Calculated properties

Q: What does DFT (PBEsol) give for the N_O defect (next to 2 Ag) in AgBa2O3 (space group Immm, No. 71) (site fraction 1/15)?
A: The electronic DOS in a window of about ±0.4 eV centered on the Fermi energy is 0.182 states/eV per atom.

Q: What does MVS give for the neutral V_Se defect (site 3 of 3) in Nb2SSe3 (space group P-6m2, No. 187) (simulation box of 36 atoms)?
A: The electronic DOS in a window of about ±0.4 eV centered on the Fermi energy is 0.675 states/eV per atom.

Q: What does MACE-MPA-0 (machine-learned potential) give for the Al5P3AsSb(11-20) surface (space group R3m, No. 160) (8.0 Å slab)?
A: The specific surface energy is 0.62 J/m^2.

Task: estimate the hybrid DFT (HSE06) result for the VGe2O6(001) surface (space group C2/c, No. 15) (10.4 Å slab).
Answer: maximum local spin moment 1.264 μ_B

Task: estimate the DFT (PBEsol) result for trinickel silicide (Ni3Si) (space group Pm-3m, No. 221).
Answer: K0 239 GPa

Task: estimate the DFT (r2SCAN) result for Al3GaCo3 (space group R-3m, No. 166).
Answer: electronic DOS in a window of about ±0.4 eV centered on the Fermi energy 0.402 states/eV per atom, spin polarization near the Fermi level 25.18 % and maximum local spin moment 0.412 μ_B

Task: estimate the r²SCAN+rVV10 result for the neutral V_Na defect (site 1 of 2) in SnSrNa2Cl6 (space group R3, No. 146) (pure-element reservoirs, 30-atom supercell) (remark: doubtful: it includes the strain energy of another functional's geometry).
Answer: E_f 3.80 eV

Q: What does DFT (r2SCAN) give for CuSc3O (space group Cmcm, No. 63)?
A: The cell length a is 3.288 Å, the cell parameter along the b axis is 11.28 Å and the c lattice constant is 8.657 Å.

Task: estimate the DFT (r2SCAN) result for the SnTl2HgI4(010) surface (space group C2/m, No. 12) (9.3 Å slab).
Answer: IP 5.66 eV

Task: estimate the DFT (r2SCAN) result for the neutral V_Pb defect in a sheet of PbIn2F4 (simulation box of 28 atoms).
Answer: maximum local spin moment 0.173 μ_B

Task: estimate the PET-OMat-S (machine-learned potential) result for Ni6Pt5Co (space group Immm, No. 71) (remark: without LO-TO splitting).
Answer: top zone-centre optical mode 239 cm-1

Q: What does hybrid DFT (HSE06) give for Ag2Pt (space group P2/m, No. 10) (remark: doubtful: it includes the strain energy of another functional's geometry)?
A: The ΔEf is -0.03 eV per atom.

Task: estimate the HISS result for the CuSc3(001) surface (space group Pnma, No. 62) (9.0 Å slab).
Answer: calculated band-gap energy 0.00 eV

Q: What does DFT (PBEsol) give for the Nb_Ta defect in Mn3Ta2Ge (space group R-3m, No. 166) (site fraction 1/8)?
A: The electronic DOS in a window of about ±0.4 eV centered on the Fermi energy is 0.966 states/eV per atom, the spin polarization near the Fermi level is 45.72 %, the net magnetic moment of the simulation cell (spin only) is 11.83 μ_B and the maximum local spin moment is 1.125 μ_B.

Task: estimate the OFR2 result for a neutral Ga-on-In antisite (next to 3 As and 1 P) in In3Ga5P2As6 (space group C2) (32-atom cell, from the pure elements) (remark: doubtful: it includes the strain energy of another functional's geometry).
Answer: E_f -0.16 eV

Q: What does DFT (r2SCAN) give for the CuRb2Cl2Br2(001) surface (space group Cmce, No. 64) (7.1 Å slab)?
A: The maximum local spin moment is 0.516 μ_B.